First-principles data

Calculations on CuBa(11-20) (R-3m) (t_film = 4.4 Å) with HSE06 yield a calculated band gap of 0.00 eV.